Simulation summary

## monoclinic Br1 Ca1 O1 (C2/m)
rVV10 results
remark: without LO-TO splitting
highest phonon wavenumber at q = 0 (without LO–TO splitting): 798 cm⁻¹